Computed values

When the (Mg_Zn + Va_Zn) complex in ZnO (charge 0, spin 1, about C1 symmetry, nucleus: Zn with 4 O at 1.93 to 2.01 Å, 3.97 Å from the atom with the most spin) is calculated with DD-PBE0 on HSE06 geometries (remark: the isotropic part lacks core polarization), the isotropic ⁶⁷Zn hyperfine coupling a is -9.12 MHz and the axial ⁶⁷Zn hyperfine coupling b (A∥ = a + 2b) is 1.13 MHz.